Computed values

Q: What does hybrid DFT (HSE06) give for a substitutional In atom adjacent to a C interstitial defect in diamond cubic elemental silicon (charge 0, spin 1/2, about Cs symmetry, nucleus: Si with 4 Si at 2.33 to 2.36 Å, 3.16 Å from the atom with the most spin, mean of 2 alike) (remark: sensitive to the k-mesh; rough, as it's sensitive to the k-mesh; the isotropic part lacks core polarization)?
A: The isotropic ²⁹Si hyperfine coupling a is -34.6 MHz and the axial ²⁹Si hyperfine coupling b (A∥ = a + 2b) is -4.81 MHz.

Task: estimate the r2SCAN on HSE06 geometries result for substitutional Mn on the Si site in 4H-carborundum (4H polytype, charge -1, spin 2, on the quasi-cubic site of Si, about Cs symmetry, nucleus: Si with 4 C at 1.87 to 1.91 Å, 3.1 Å from the atom with the most spin, mean of 3 alike) (remark: the isotropic part lacks core polarization).
Answer: isotropic ²⁹Si hyperfine coupling a -9.90 MHz and axial ²⁹Si hyperfine coupling b (A∥ = a + 2b) -0.67 MHz